1. reaction Ru(cymene)(tmm)* → Ru(cyclo[C(C(CH3)2)CHCHC(CH3)CHCH])(tmm)* + H* on Ru(0001) precovered with 1.9 tmm per nm², 1.59 nm² cell, cymene: p-cymene, tmm: trimethylenemethane: RPBE//rev-vdW-DF2 (remark: the barrier may be too high, as the path starts above the reactants' lowest state; any barrier to entering the layer is left out) transition-state energy referenced to the vapor-phase reactant 3.75 eV
2. surface reaction CH3CH2I_ads → CH3CHI_ads + H_ads on Mo(110) with 1.7 × 10¹⁴ cm⁻² of preadsorbed C6H6, 1.75 nm² cell: r2SCAN+rVV10//rev-vdW-DF2 (remark: the same calculation in rev-vdW-DF2 missed its lab check on clean surfaces' barriers; any barrier to entering the layer is left out; only an estimate, as no saddle converged; a reactant or product has no intact minimum; further bonds break past the saddle) transition-state energy referenced to the vapor-phase reactant -1.29 eV